1. Cd3Ga5 (space group Pmm2, No. 25): PBEsol volume 19.2 Å³/atom